r2SCAN+rVV10//rev-vdW-DF2 predicts that the reaction Ru(chd)(CO)3* → Ru(cyclo[CH2CHCHCHCHCH])(CO)3* + H* on Al/Ru-terminated RuAl(110) (chd: 1,3-cyclohexadiene) (remark: the same calculation in rev-vdW-DF2 missed its lab check; the barrier may be far too high, as the path may not begin at the reactant's lowest pose; the slab's lower magnetic state isn't used) has an activation barrier relative to the adsorbed reactant of 1.99 eV and a transition-state energy relative to the gas-phase reactant of -2.36 eV. optB88-vdW//rev-vdW-DF2 predicts that the H-elimination step Mo((CH₃)₃CN)2(N(CH₃)₂)2* → Mo((CH₃)₃CN)2(CH₃NCH₂)(N(CH₃)₂)* + H* on an Mo(321) surface carrying 5.4 Si atoms nm⁻² (1.67 nm² surface supercell) (remark: the same calculation in rev-vdW-DF2 missed its lab check on clean surfaces' barriers) has an activation barrier relative to the adsorbed reactant of 0.62 eV and a transition-state energy relative to the gas-phase reactant of -2.31 eV.